Calculations on Nb1 Pd1 (space group C2/m) with r2SCAN+SOC yield an energy of formation of -0.24 eV/atom.
Calculations on Ge3 La1 Pt1 (space group P2/m) with HSE06 (remark: doubtful: it includes the strain energy of another functional's geometry) yield an energy of formation of -0.81 eV/atom.
Calculations on Cd2Pt2SiGe (space group Pmc21) with PBEsol yield an energy of formation of -0.37 eV/atom.
Calculations on Ge1 Li2 Pb1 Se4 (space group I-42m) with SevenNet-l3i5 (machine-learned potential) yield an energy of formation of -0.73 eV/atom.
With r2SCAN, we obtain for YScTi2O7 (space group C2) an energy of formation of -3.63 eV/atom.
Calculations on C2 Cr1 Ta1 (space group P4/mmm) with PBEsol yield an energy of formation of -0.21 eV/atom.
Calculations on Ge2 I8 K1 Rb3 (space group Amm2) with r2SCAN yield an energy of formation of -1.23 eV/atom.
Calculations on Ga5AlAs4Sb2 (space group Pmm2) with r2SCAN yield an energy of formation of -0.37 eV/atom.
Calculations on Al1 Mo5 Nb6 (space group Immm) with optB88-vdW (remark: doubtful: it includes the strain energy of another functional's geometry) yield an energy of formation of -0.15 eV/atom.
Calculations on Rh2 W1 (space group Pnma) with PET-OMAD-S (machine-learned potential) yield an energy of formation of -0.26 eV/atom.
Calculations on Cu3 Nb1 Ni1 Ti3 (space group Pmm2) with r2SCAN yield an energy of formation of -0.14 eV/atom.
Calculations on Lu1 S3 Sc1 (space group Pnma) with r2SCAN yield an energy of formation of -2.14 eV/atom.